Computed values

| Crystal | Case | Functional | Remark | T_low of the atomic layer deposition window, scanned from 50 to 400 °C [°C] |
|---|---|---|---|---|
| thermal ALD of TiSi2 on Si/Ti-terminated C54-TiSi2(131) (axes a < b < c) from TiBr4, then SiH3Cl | doses: 10 Pa for 2 s then 100 Pa for 10 s, with 5 s purges | a mean-field microkinetic model on RPBE//rev-vdW-DF2 (worse than guessing on published processes) | this model missed its lab check; saturation is unsure, as dense layers rebuild the surface | 300 |
| thermal Ir ALD on Ir(111) with [Ir(hfac)(CO)2] as precursor and O2 as co-reactant | doses: 10 Pa for 2 s then 100 Pa for 10 s, with 5 s purges, hfac: hexafluoroacetylacetonate | a mean-field microkinetic model on optB88-vdW//rev-vdW-DF2 (worse than guessing on published processes) | this model missed its lab check; the model has no sink for the precursor's carbon, so any that stays limits growth | 250 |
| thermal ALD of Cu on Cu(111) from [Cu(Me-amd)]2, then O3, then H2 | doses: 10 Pa for 2 s then 100 Pa for 10 s then 100 Pa for 10 s, with 5 s purges, Me-amd: N,N'-dimethylacetamidinate | a mean-field microkinetic model on rev-vdW-DF2 (worse than guessing on published processes) | this model missed its lab check; the precursor already loosens a ligand as it lands; the model has no sink for the precursor's carbon, so any that stays limits growth; saturation is unsure, as dense layers rebuild the surface; rests on which adsorbates are assumed to crowd each other; the film may be impure | 100 |